## LiNbO2 [R3m], (11-20)-oriented surface, 8.7 Å thick film
MACE-MPA-0 (machine-learned potential) results
surface energy per unit area: 1.48 J/m²

## VCrB2 [Amm2], neutral vanadium vacancy defect (Va_V), 28-atom supercell, referenced to the pure elements
HSE06 hybrid DFT results
remark: doubtful: it includes the strain energy of another functional's geometry
E_f: 4.14 eV

## Ba2TiTaO6 [Fm-3m], Mo atom occupying a Ta lattice site (Mo_Ta), 1 of 4 replaced
DFT (PBEsol) results
remark: doubtful: the cell isn't fully relaxed
electronic density of states near the Fermi level (within about 0.4 eV): 0.235 states/eV per atom
net μ_spin per cell: 0.000 μB
maximum site-projected spin moment: 0.000 μB

## TaNbPd [P4/nmm]
MACE-MPA-0 (machine-learned potential) results
ΔE_f: -0.28 eV per atom

## Y4Zn3Ga [R-3m]
SevenNet-0 (machine-learned potential) results
C44: 19.40 GPa
ν_VRH: 0.356

## GaAl2PSb2 [Cm], (010) surface, 6.3 Å film
DFT-LDA results
remark: doubtful: it includes the strain energy of another functional's geometry
surface energy per unit area: 0.82 J/m²

## PdGaO2 [R-3m], (11-20)-oriented surface, 8.8 Å thick film
vdW-DF3-opt2 results
remark: doubtful: it includes the strain energy of another functional's geometry
surface energy per unit area: 1.45 J/m²

## SrRuGe3 [I4mm]
MACE-MPA-0 (machine-learned potential) results
lowest zone-center optical phonon frequency (negative if imaginary): 92.07 1/cm